First-principles data

compound, functional, remark, result
a vacancy of Mo beside O on S's site in free-standing monolayer 2H-MoS2, rev-vdW-DF2, "a lower bound, as the guest's own compounds aren't counted; not checked against measurements", "formation energy in charge state 0, Mo-rich conditions, with O in equilibrium with O2 gas 4.13 eV; formation energy in charge state 0, S-rich conditions, with O in equilibrium with O2 gas 2.79 eV"
Cr_Se point defect in suspended monolayer 2H-MoSe2, r2SCAN+rVV10, not checked against measurements, formation energy when neutral (from bcc Cr and solid Se) 3.70 eV